Simulation summary

1. gallium nitride (GaN) [P63mc, No. 186], Ga PKA, wurtzite structure, bonded to 4 N, 192-atom cell at 0 K, kicked along [-0.73 1 -0.27 -0.28], 43° from pointing at a bonded neighbour, on a line that passes 1.0 Å from the N atom 3.6 Å ahead: r2SCAN molecular dynamics (remark: not checked against measurements; the damage is inferred, as a replacement chain ran right across the periodic cell; from the kinematics of one head-on collision with a free atom) kinematic threshold energy E_th of incident H ions for any lasting lattice damage 1050 eV, kinematic threshold energy E_th of incident He ions for any lasting lattice damage 287 eV, kinematic threshold energy E_th of incident B ions for any lasting lattice damage 127 eV, kinematic threshold energy E_th of incident F ions for any lasting lattice damage 87.7 eV, kinematic threshold energy E_th of incident Ar ions for any lasting lattice damage 63.7 eV, kinematic threshold energy E_th of incident As ions for any lasting lattice damage 59.1 eV